{"formula": "CH3OH* → CH3O* + H* on Ru(0001) with 2.9 trimethylenemethane units per nm² preadsorbed", "case": "1.02 nm² cell, tmm: trimethylenemethane", "xc": "r2SCAN+rVV10//rev-vdW-DF2", "remark": "not checked against measurements", "ΔE_r (each adsorbed species calculated separately) [eV]": -0.71}
{"formula": "B-Nb2O5", "sg": "C2/c", "case": "interstitial Au", "xc": "r2SCAN with HSE06 band edges", "remark": "a lower state may be missing; such peaks were too low in GaN", "luminescence band maximum for radiative capture of a hole by the defect with charge +2 [eV]": 1.00}